First-principles data

Compound; Symmetry; Functional; Volume [Å³ per atom]
KScGeBr6; P-31c; r2SCAN+rVV10; 32.8